Calculated properties

Q: What does B3LYP-D4/C-PCM with 12 explicit outer waters give for [NiF(H2O)5]+ in water (triplet state, octahedral geometry)?
A: The average first-shell Ni–F distance is 2.068 Å, the mean Ni–O(water) bond distance is 2.099 Å, the number of H-bonds donated to outer-shell waters is 10 and the nHB accepted from outer-shell waters is 5.